Simulation summary

compound	symmetry	functional	remark	energy per atom referenced to the Imma structure [meV per atom]
ReV	Pm3̄m	LDA	doubtful: it includes the strain energy of another functional's geometry	-34.02